Q: What does r2SCAN+SOC give for Zr2CuAsP [P3m1] (at 10 GPa)?
A: The N(E) within ~0.2 eV of E$_F$ is 0.490 states/eV per atom.